BLYP predicts that GeMn3 (space group I4/mmm) has a density of states within about 0.4 eV of the Fermi level of 0.736 states/eV per atom, a spin polarisation near the Fermi level of -37.33 % and a largest spin moment on one atom of 2.558 μB. Experimentally, GeMn3 (I4/mmm) has an ordered moment of 3.4 μB (D0_22, for Mn, 298 K, composition Mn3.4Ge, site I).

r2SCAN+D3(BJ) predicts that a sheet of B2F8Mg (space group C2/m) (2 layers) has an ionization energy of 11.00 eV.

HSE predicts that the ordered TaW4.5Mo0.5(10-10) surface (space group P-3m1) (7.8 Å film) (remark: doubtful: it includes the strain energy of another functional's geometry) has a surface energy of 3.92 J/m2.

r²SCAN predicts that the neutral Zr vacancy (14-fold site) in In2MnZr6 (space group P-62m) (27-atom cell) has a density of states within about 0.4 eV of the Fermi level of 0.955 states/eV per atom.

HISS gives the BrK3O(100) surface (space group P4/mbm) (14.5 Å film) an ionization energy of 2.60 eV.

r²SCAN predicts that the neutral O vacancy (6-fold site) in Ca6InO8 (space group Fm-3m) (30-atom cell, from the pure elements) has a formation energy of 2.91 eV.

HSE predicts that a Sb substitutional on Te (4-fold site) in AlCsTe2 (space group C2) (1 in 16) (remark: doubtful: it includes the strain energy of another functional's geometry) has a substitution energy of 1.96 eV.

r2SCAN+SOC predicts that neutral interstitial H in As3Nb5P5Ta3 (space group Cm) (32-atom cell, from the pure elements) (remark: doubtful: it includes the strain energy of another functional's geometry) has a formation energy of -0.12 eV.

GGA-PBEsol predicts that a neutral Hf vacancy (site 2 of 2) in Pb3Hf2SnO9 (space group P3m1) (30-atom cell, from the pure elements) has a formation energy of 16.03 eV.

HSEsol predicts that Nb substituting for Ta in TaNi3 (space group P63/mmc) (1 in 6) has a density of states within about 0.4 eV of the Fermi level of 0.309 states/eV per atom.

optB88-vdW predicts that chalcopyrite P2SiZn (space group I-42d) has a theoretical widest gap near the Fermi level of 1.387 eV and a theoretical gap between filled and empty levels of 1.387 eV. When it is measured, the band gap is 2.14 eV (124 K, pseudodirect or indirect, weak, E perpendicular to c, possibly defect-related, absorption).

GGA-PBEsol predicts that Ir2O12Y5 (space group C2/m) has a volume of 13.0 Å³/atom.

HSE12s predicts that RhY2Zn6 (space group P-3m1) has a theoretical band gap of 0.00 eV.

r²SCAN predicts that a neutral Ge interstitial in ScRu2Ge2 (space group I4/mmm) (25-atom cell) has a largest shift of a host atom of 0.569 Å.

PET-OMat-S (machine-learned potential) predicts that the (11-20) surface of Pt2Ni3Sn4 (space group P3m1) (4.2 Å film) has a surface energy of 0.91 J/m2.

GGA-PBEsol predicts that a Re substitutional on W in AlO4W (space group Cmmm) (1 in 4) (remark: doubtful: a reported test of magnetic order or of stability may not show what is said of it) has a substitution energy of 1.27 eV.